## C9H9N3O5 [P21]
r2SCAN with spin–orbit coupling results
spin splitting of the valence band: 0.00 meV
CB spin splitting: 0.00 meV

## BLa3N3 [P4/mmm, #123]
r2SCAN meta-GGA results
remark: metallic, and in good metals electrons carry most of the heat
Pugh's ratio B/G: 1.97
longitudinal sound velocity: 5.42 km/s
shear wave velocity: 2.98 km/s
mean sound velocity v_m: 3.32 km/s
Debye temperature T_D: 388 K
minimum lattice thermal conductivity κ_min: 0.98 W/mK

## GaLaNPd [P4/nmm, #129]
r2SCAN meta-GGA results
stiffness coefficient c11: 154 GPa
stiffness coefficient c12: 102 GPa
stiffness coefficient c13: 93.2 GPa
stiffness coefficient c33: 225 GPa
stiffness coefficient c44: 58.7 GPa
stiffness coefficient c66: 71.4 GPa

## Ca3CmTi4O12 [Pm]
r2SCAN+U results
3d-projected local density of states at the Fermi level per eV per calcium atom: 0.012
Fermi-level density of states projected onto Cm 6d orbitals (eV⁻¹ per Cm atom): 0.016
Fermi-level density of states projected onto Cm 5f orbitals (eV⁻¹ per Cm atom): 0.073
3d-projected local density of states at the Fermi level per eV per titanium atom: 0.64
2p-projected local density of states at the Fermi level per eV per oxygen atom: 0.021

## CaY2ZrO6 [R3]
r2SCAN meta-GGA results
m_e*: 2.10 mₑ

## Br6GaK2Y [R3, #146]
r2SCAN+rVV10 results
splitting of the top two valence bands: 1.21 eV

## ordered BaZr0.5Ti0.5S3 [R-3m, #166]
HSE06 hybrid DFT results
calculated E_g^dir: 0.65 eV
calculated energy gap including spin-orbit interaction: 0.64 eV
calculated smallest direct gap including spin–orbit coupling (SOC): 0.64 eV

## C11H8Cl2N2OS [P-1, #2]
r2SCAN+rVV10 results
m_e*: 8.10 mₑ

## La3Mg7Pd4 [C2/m, #12]
r2SCAN meta-GGA results
5d-projected local density of states at the Fermi level per eV per lanthanum atom: 1.20
4f-projected local density of states at the Fermi level per eV per lanthanum atom: 0.12
4d-projected local density of states at the Fermi level per eV per palladium atom: 0.13

## Ca3AsN [Pnma]
r2SCAN meta-GGA results
m_h* along a: 0.44 mₑ
c-axis hole effective mass: 0.58 mₑ
b-axis hole mass m_h,b: 0.61 mₑ

## CaLa2O6Sn [R-3, #148]
r2SCAN meta-GGA results
energy above the convex hull: 32 meV per atom
cohesive energy (E_coh): 6.11 eV atom⁻¹
crystal density: 6.11 g/cm3
formation energy with SOC: -3.087 eV atom⁻¹

## thoreaulite (O6SnTa2)
HSE06 hybrid DFT results
calculated VBM–CBM gap: 3.06 eV